{"compound": "LaRu3Si2", "space_group": "P6/mmm, hexagonal", "system": "+4.5% biaxial strain in (0001), no Poisson relaxation", "method": "GGA-PBEsol", "density of states within about 0.2 eV of the Fermi level [states/eV per atom]": 0.918, "energy relative to the unstrained cell [meV/atom]": 69.80, "mean in-plane stress, positive in tension [GPa]": 13.56}
{"compound": "LaB2O4Cl", "space_group": "P-1, triclinic", "system": "at 12 GPa", "method": "LDA", "remark": "doubtful", "hole mass (harmonic mean over directions) [m_e]": 2.043}